Calculated properties

[mTASK] tetragonal Bi2GaBaLi in I-4m2, no. 119, on the lattice of LiBaAlBi2: calculated band gap = 0.00 eV